Simulation summary

compound  case  functional  remark  result
bare Ru(0001) slab  surface Ru atom (bonded to H and 9 Ru, and to Si of the adsorbate; 0.1 Å above the adsorbate-free surface's top heavy atom; one of 3 alike) beside intact adsorbed SiH3, surface coverage 0.99 nm⁻²  RPBE ΔSCF on r2SCAN+rVV10 geometries  its lab check passed, but had no case like this; at best metastable, as a reacted form is lower  core-level Ru 3d5/2 binding energy (from the Fermi level, calibrated to one measured line) 279.72 eV; core-level Ru 3d5/2 binding-energy shift (relative to the substrate's own line) -0.27 eV
bare (110) face of RuAl  surface Ru atom (bonded to H, 6 Al and 4 Ru; level with the adsorbate-free surface's top heavy atom) beside intact adsorbed SiH3(NiPr2), surface coverage 1.00 nm⁻²  r2SCAN ΔSCF on r2SCAN+rVV10 geometries  its lab check passed, but had no case like this; its calibration, in a metal, may not carry over; at best metastable, as a reacted form is lower  core-level Ru 3d5/2 binding energy (from the Fermi level, calibrated to one measured line) 278.62 eV